Computed values

1. HfO2 (polar orthorhombic Pca2₁) doped with Sr on 3.12% of the cation sublattice and charge-balanced by vacancies on 1.56% of O sites, biaxially strained (-3%) (111) film, one Hf31SrO63 special quasi-random supercell, monodomain state, direction 1 the long axis and direction 3 the polar axis, with P measured from fluorite: r²SCAN+rVV10 (remark: not checked against measurements) elastic constant C44 98 GPa, elastic constant C55 103 GPa, elastic constant C66 138 GPa
2. CHC(C)CHCHC on the Si-terminated (111) surface of NiSi2: RPBE//rev-vdW-DF2 (remark: the same calculation in rev-vdW-DF2 missed its lab check; the surface itself rearranges) formation energy (against CH4(g) and H2(g)) 10.70 eV
3. amorphous InGaZnO4 (a-InGaZnO4), O atom (bonded to 2 In and 1 Ga; 3.67 Å from the defect) at an O vacancy (charge 0; the missing O was bonded to 2 In and 1 Zn; nearest metals In at 1.7 Å, In at 2.0 Å, Zn at 2.6 Å, Ga at 3.4 Å and Ga at 3.7 Å): LAK on r²SCAN geometries (remark: such values missed their lab check; a learned potential made the glass) quadrupole coupling C_Q of ¹⁷O 5.50 MHz
4. cleavage of chlorine from surface-bound AlCl2F, with AlClF and Cl both staying adsorbed, on Al3Ta(110) terminated by aluminum: RPBE//rev-vdW-DF2 activation barrier from the adsorbed reactant 0.52 eV, energy of the transition state relative to the gas-phase reactant -1.09 eV